Calculations on USr2Se4 [Pbam] with r2SCAN+rVV10 shifted to the HSE06 gap yield a calculated optical absorption onset relative to E$_g$ of 0.41 eV, a direct-transition absorption onset at α = 10 × 10⁴ cm⁻¹ of 3.34 eV, an α$_{dir}$(589 nm) of 0.00 per μm and an ideal solar conversion efficiency of a 0.5 micron thick PV cell without phonon-assisted absorption of 5.9 %.

With r2SCAN+rVV10 shifted to the HSE06 gap, we obtain for monoclinic Ba$_2$N$_2$S [C2/c, monoclinic] a calculated optical absorption onset relative to E$_g$ of 0.23 eV, a direct-transition absorption onset at α = 10 × 10⁴ cm⁻¹ of 1.73 eV and an ideal solar conversion efficiency of a 0.5 micron thick PV cell without phonon-assisted absorption of 25.9 %.

Calculations on orthorhombic CsIrTeO$_6$ [Imma, orthorhombic] with r2SCAN shifted to the HSE06 gap yield a calculated optical absorption onset relative to E$_g$ of 0.14 eV, a direct-transition absorption onset at α = 10 × 10⁴ cm⁻¹ of 1.72 eV and an ideal solar conversion efficiency of a 0.5 micron thick PV cell without phonon-assisted absorption of 28.9 %.

With r2SCAN shifted to the HSE06 gap, we obtain for CsKRuO4 [P21/m] a calculated optical absorption onset relative to E$_g$ of 0.05 eV, a direct-transition absorption onset at α = 10 × 10⁴ cm⁻¹ of 2.85 eV, an α$_{dir}$(589 nm) of 0.00 per μm and an ideal solar conversion efficiency of a 0.5 micron thick PV cell without phonon-assisted absorption of 4.9 %.

Calculations on rhombohedral K$_3$Tl$_3$MnO$_8$ [R$\bar{3}$m, rhombohedral] with r2SCAN shifted to the HSE06 gap yield a calculated optical absorption onset relative to E$_g$ of 0.71 eV, a direct-transition absorption onset at α = 10 × 10⁴ cm⁻¹ of 3.53 eV, an α$_{dir}$(589 nm) of 0.00 per μm and an ideal solar conversion efficiency of a 0.5 micron thick PV cell without phonon-assisted absorption of 4.8 %.

With r2SCAN shifted to the HSE06 gap, we obtain for monoclinic YAgSeS [P2$_1$, monoclinic] a calculated optical absorption onset relative to E$_g$ of 0.58 eV, a direct-transition absorption onset at α = 10 × 10⁴ cm⁻¹ of 3.11 eV, an α$_{dir}$(589 nm) of 0.058 per μm and an ideal solar conversion efficiency of a 0.5 micron thick PV cell without phonon-assisted absorption of 9.5 %.

With r2SCAN+rVV10 shifted to the HSE06 gap, we obtain for trigonal Cs$_2$Ga$_6$Ge$_3$Te$_{14}$ [P$\bar{3}$m1, trigonal] a calculated optical absorption onset relative to E$_g$ of 0.83 eV, a direct-transition absorption onset at α = 10 × 10⁴ cm⁻¹ of 2.44 eV, an α$_{dir}$(589 nm) of 3.6 per μm and an ideal solar conversion efficiency of a 0.5 micron thick PV cell without phonon-assisted absorption of 13.5 %.

Calculations on Ag2BiAlSe4 [Pmn21] with r2SCAN shifted to the HSE06 gap+SOC yield a calculated optical absorption onset relative to E$_g$ of 0.31 eV, a direct-transition absorption onset at α = 10 × 10⁴ cm⁻¹ of 1.78 eV, an α$_{dir}$(589 nm) of 21 per μm and an ideal solar conversion efficiency of a 0.5 micron thick PV cell without phonon-assisted absorption of 23.3 %.